Computed values

We ran r2SCAN on a neutral Zr vacancy (site 2 of 3) in Zr3Ta2Ti3Si8 (Pm) (32-atom cell) and found that its density of states within about 0.4 eV of the Fermi level is 0.415 states/eV per atom.
When Ga substituting for Si (4-fold site) in Sr2Pd4CuSi3 (P-4m2) (1 in 12) is calculated with r2SCAN, the density of states within about 0.4 eV of the Fermi level is 0.479 states/eV per atom.
When InPd2SbBi (#12) is calculated with PBEsol, the density of states within about 0.4 eV of the Fermi level is 0.357 states/eV per atom, the shear modulus (Hill average) is 26.66 GPa, the Young's modulus (Hill average) is 73.08 GPa, the highest zone-centre vibration of the computed cell is 187.7 cm⁻¹, the Poisson's ratio (Hill average) is 0.371 and the longitudinal speed of sound in a polycrystal is 3.630 km/s.
We ran r²SCAN+SOC on Ag4Zn2Ga5 (C2/m) and found that its density of states within about 0.4 eV of the Fermi level is 0.297 states/eV per atom.
When Fe2CoCuN (P4/mmm) is calculated with PBEsol, the density of states within about 0.4 eV of the Fermi level is 0.981 states/eV per atom, the spin polarisation near the Fermi level is -24.03 % and the largest spin moment on one atom is 1.730 μB.
We ran PBEsol on a neutral native carbon interstitial (C_i) in TiVCN (#160) (32-atom cell) and found that its density of states within about 0.4 eV of the Fermi level is 0.427 states/eV per atom.
When a neutral boron monovacancy (VB) (9-fold site) in RuTaB (#51) (36-atom cell) is calculated with PBEsol, the density of states within about 0.4 eV of the Fermi level is 0.438 states/eV per atom.
When Hf2ZrIr9 (P4/mmm) is calculated with HSE12+SOC, the density of states within about 0.4 eV of the Fermi level is 0.455 states/eV per atom.